DFT results

compound	case	theory	remark	result
added nitrogen atom in amorphous Ru₈₀P₂₀	single cell, lowest-energy site, Ru neighbors at 1.94, 1.97, 2.00 and 2.02 Å	r²SCAN	a learned potential made the glass	vibrational frequency of N in the fixed host (lowest of three modes) 484 cm⁻¹; vibrational frequency of N in the fixed host (middle of three modes) 587 cm⁻¹; vibrational frequency of N in the fixed host (highest of three modes) 607 cm⁻¹
the transition state for diffusion of N into the Si-terminated tetragonal WSi2(112) surface	the most weakly bound atom of an adsorbed layer of 9.7 N atoms/nm² (8 per cell), with the others left on the surface, between its most stable site up to 2.15 Å deep and that 2.15 to 4.3 Å deep	rev-vdW-DF2	the layer reconstructs the surface, and other reconstructions may be lower	vibrational frequency of N in the fixed host (lower of two modes across the path) 484 cm⁻¹; vibrational frequency of N in the fixed host (higher of two modes across the path) 841 cm⁻¹